Compound & Space group & Case & Method & Remark & Result \\
\hline
Ir(111) with 1.0 Br/nm² on the terrace & - & etch step *IrBr2 + *Br → IrBr3(g) (the Ir is an adatom, and takes Br from the terrace), A = 1.02 nm² per surface cell & rev-vdW-DF2//r2SCAN+rVV10 & not checked against measurements; the open-shell product is less sure; the product is barely a minimum & desorption energy (E$_{des}$) of the gas-phase product 4.66 eV \\
wurtzite AlN with In on 8.33% of the cation sites and La on 8.33% of the cation sites & - & stress-free, one quasi-random Al40In4La4N48 cell & HSE & not checked against measurements & a 3.211 Å; c 5.136 Å \\
quartz (silica) & No. 154 & substitutional C on the O site paired with substitutional C on the O site (C$_\text{O}$–C$_\text{O}$), charge -1, spin 1/2, about C1 symmetry, nucleus: Si with 3 O at 1.62 to 1.64 Å and 1 C at 1.80 Å, 1.8 Å from the atom with the most spin & r2SCAN on HSE06 geometries & the isotropic part lacks core polarization & isotropic part of the ²⁹Si hyperfine tensor 13.8 MHz; A$_{dip}$(²⁹Si) (A∥ = A$_{iso}$ + 2A_dip) -2.34 MHz \\
ferroelectric lithium tantalate & - & F interstitial (F$_\text{i}$) & DD-RSH-CAM & a lower state may be missing; an unsure finite-size correction; the carriers may be the host's own; a charge may not be stable; the guest may have taken a host atom's site; this method missed its lab check & (5+/3+) transition level above the valence band 1.35 eV; (5+/3+) transition level below the conduction band 5.27 eV \\
the gas-phase dissociative electron attachment e⁻ + SiH(SiH3)2 → SiH3SiH⁻ + SiH3 & - & - & B2GP-PLYP-D3(BJ)//ωB97X-D3(BJ) & not checked against measurements & thermochemical threshold E$_{th}$(0 K) 1.05 eV \\
isolated neutral Rb–Zr diatomic system & - & lowest-energy spin-unrestricted solution found & scalar-relativistic MP2 & unlike r2SCAN's & number of spin-up minus spin-down electrons with the atoms 0.7 Å apart 1; number of spin-up minus spin-down electrons with the atoms 1 Å apart 1 \\
(2×1) phase of H-capped Si(001) & - & reaction SiH3CH3(g) + H* → SiH2CH3* + H2(g) (exchange with a surface group; the two bonds swap partners) at a surface Ge atom next to Si, lateral cell size 2.36 nm² & HSE06-D3(BJ)//r2SCAN+rVV10 & its k-points omit Γ, so the gap may be too wide & computed HOMO–LUMO gap of the thin slab before reaction (including surface states) 2.42 eV; position of the slab's highest filled level on the vacuum scale prior to the reaction step -5.62 eV; E$_{LUMO}$ of the slab vs. vacuum (before the step) -3.20 eV; computed band gap of the thin slab at the transition state (surface states included) 1.72 eV; computed energy gap of the reacted thin slab including surface states once any gaseous product has left 2.41 eV; highest occupied level of the slab relative to the vacuum level after the reaction and removal of any gaseous product -5.52 eV \\
rutile TiO2 with 6 Ge for Ti in 8 formula units & - & one quasi-random cell, stress-free & r2SCAN+rVV10 & not checked against measurements & total energy minus that of 0.25 rutile TiO$_{2}$ and 0.75 rutile GeO$_{2}$ combined 72.4 meV per formula unit \\
reaction RuCl2(CO)2(g) + e⁻ → RuCl2(CO)(g) + CO⁺(g) + 2e⁻ & - & - & ωB97M-V//ωB97X-D3(BJ) & not checked against measurements & thermochemical threshold E$_{th}$(0 K) 15.60 eV \\
stepped 4H-SiC(000$\bar{1}$) surface with bilayer steps, H-terminated except at the reaction site & - & reaction PH2* → PH* + H* (decomposition of an adsorbed fragment; the group's H moves to a surface Si atom that is two bonds from its site) at two neighbouring atoms of a step's edge (Si-PH2 and bare Si), lateral cell area of 2.62 nm² & r2SCAN+rVV10 & - & r(H-Si), bond formed, in the product geometry 1.50 Å \\
substrate-free GeO$_{2}$ film (tetragonal rutile, P42/mnm) with (100) orientation and 10 layers of cations & - & clean surface & r2SCAN+rVV10 & not checked against measurements & surface formation energy (mean of both faces) 1.5 J/m²; energy with the rutile-structured bulk (P42/mnm) taken as zero 233.3 meV per cation; absolute difference in E$_{vac}$ between the top and bottom surfaces 0.00 eV \\
W(110) (clean surface) & - & reaction [C2H3O2]* + Hf(NEtMe)4 → NEtMe* + [C2H3O2]Hf(NEtMe)3* (Hf(NEtMe)4 = tetrakis(ethylmethylamido)hafnium) at a full inhibitor layer of acetic acid (bound by AcOH → C2H3O2* + ½ H2; 7.4 per nm²), less one molecule per cell,, at a gas pressure of 10 Pa, in a 1.48 nm² simulation cell & transition-state theory on r2SCAN+rVV10 & not checked against measurements; from a constrained structure, not a true saddle; the final products' energy is unknown; with estimated vibrations & base-10 logarithm of the per-site net rate in s⁻¹ at 150 °C, assuming no competing reactions -48.6; base-10 logarithm of the per-site net rate in s⁻¹ at 250 °C, assuming no competing reactions -40.7; base-10 logarithm of the per-site net rate in s⁻¹ at 350 °C, assuming no competing reactions -35.3 \\